Calculated properties

Q: What does r²SCAN+rVV10 give for substitutional Ge on the Sb site (Ge_Sb) in stibnite antimony sulfide (space group #62) (on the 4c site with 5 S neighbours at a mean 2.70 Å)?
A: The Bader charge of the Ge atom in charge state +1 is 1.38 e and the Bader charge of the Ge atom in charge state -1 is 0.90 e.